Computed values

crystal  case  functional  remark  core-level C 1s binding-energy shift (relative to C bonded to 2 H, N and C in gaseous Hf(NEtMe)4) [eV]
hydroxylated α-cristobalite SiO$_2$(101) (single silanols, 4.9 OH/nm²)  C atom (in C9H23HfN3; bonded to 2 H, N and C; one of 2 alike) of the adsorbed product of the step O-Hf(NEtMe)3* + H → O-Hf(NEtMe)2(NMeCHMe)* + H2 (earlier: Hf(NEtMe)4 binds at O-H and loses NEtMe as HNEtMe), θ = 0.61 nm⁻²  HSE06 ΔSCF on r2SCAN+rVV10 geometries  not checked against measurements; the product may have lower forms  -0.32